Task: estimate the HSE06 with spin–orbit coupling result for free holes in potassium lanthanum sulfide (KLaS2) (R-3m, #166).
Answer: thermoelectric power at 300 K and a carrier density of 1e+18 cm⁻³ 552 μV/K, thermoelectric power at 300 K and a carrier density of 1e+19 cm⁻³ 359 μV/K, thermoelectric power at 300 K and a carrier density of 1e+20 cm⁻³ 202 μV/K and thermoelectric power at 300 K and a carrier density of 1e+21 cm⁻³ 134 μV/K